First-principles data

1. rhombohedral ScAu (R-3m): GGA-PBEsol density of states within about 0.4 eV of the Fermi level 0.831 states/eV per atom, shear modulus (Hill average) 41.15 GPa, Young's modulus (Hill average) 110.5 GPa, elastic constant C11 181.6 GPa, elastic constant C12 89.81 GPa, elastic constant C13 79.96 GPa
2. L1₁-ordered PtCu, +3% biaxial (0001) strain at constant perpendicular cell length: MEAM (force field) energy relative to the unstrained cell 35.22 meV/atom, mean in-plane stress, positive in tension 12.35 GPa
3. trigonal TaWC (P3m1): PET-OMAD-S (machine-learned potential) shear modulus (Hill average) 121.6 GPa, Young's modulus (Hill average) 318.1 GPa, elastic constant C11 455.4 GPa, elastic constant C12 157.6 GPa, elastic constant C13 196.9 GPa, elastic constant C33 474.3 GPa
4. orthorhombic ordered Si0.5Ge0.5 (Pmma), biaxially strained by -0.5% in the (001) plane: PET-OMat-S (machine-learned potential) energy relative to the unstrained cell 0.470 meV/atom, mean in-plane stress, positive in tension -0.688 GPa